Simulation summary

| compound | system | functional | remark | log10 of the uptake rate on W(110) over that on Si3N4 (150 °C) | log10 of the uptake rate on W(110) over that on Si3N4 (250 °C) | log10 of the uptake rate on W(110) over that on Si3N4 (350 °C) |
|---|---|---|---|---|---|---|
| bare W(110) versus amorphous Si3N4 with 4.3 NH2 and 4.3 NH per nm² | initial uptake of bis(tert-butylimido)bis(dimethylamido)molybdenum after the inhibitor butanal (100 Pa; a full layer wherever it stays), precursor partial pressure 10 Pa | transition-state theory on rev-vdW-DF2//r2SCAN+rVV10 (no better than guessing on published processes) | this method missed its lab check on sticking probabilities; first steps on ideal surfaces, not a film's selectivity; one patch of a glass that a learned potential made; the slab has a lower form; this approach missed its lab check on selectivity; uptake on W(110) is rough | -42.9 | -35.0 | -30.3 |